Calculated properties

formula  symmetry  case  functional  remark  result
SnSiS₂Se₂  P2/m  -  rev-vdW-DF2  -  volume 23 Å3/atom
GaAl₂As₃  Cm  Cm order with 39% unlike pairs  GFN1-xTB (tight binding)  -  GH 28.55 GPa; Hill Young's modulus EH 74.43 GPa; Hill-averaged Poisson ratio 0.304; empirical Vickers hardness estimate 4.311 GPa; longitudinal sound velocity vl (polycrystalline) 4.853 km s⁻¹; transverse sound velocity vt of the polycrystalline aggregate 2.577 km s⁻¹
ZnNiTe₂  P-3m1  -  DFT-LDA  -  DOS within ~0.2 eV of EF 0.581 states/eV per atom; average vF 6.133 10⁵ m/s
TiNbCo₆  P4/mmm  +2% uniaxial strain along [001]  GGA-PBEsol  -  DOS within ~0.2 eV of EF 1.122 states/eV per atom; energy difference ΔE with respect to the unstrained lattice 2.917 meV/atom; longitudinal stress in uniaxial tension (+) or compression (−) 4.436 GPa
KMnF3  Imma  -  PBE+U  -  net magnetic moment μ 0.0 Bohr magnetons per atom
BaSrZr₂O₆  Amm2  -1.5% biaxial strain in the (010) plane  rigid-ion Morse (force field)  doubtful  energy difference ΔE with respect to the unstrained lattice 7.263 meV/atom; half-trace of the in-plane stress tensor (compression negative) -5.471 GPa
SnGeSi₆  Amm2  +1.6% uniaxial strain along [010]  GGA-PBE  -  energy difference ΔE with respect to the unstrained lattice 2.333 meV/atom; longitudinal stress in uniaxial tension (+) or compression (−) 2.055 GPa
K₃SbNb₂O₉  P4/mmm  -  GGA-PBE  -  volume 13 Å3/atom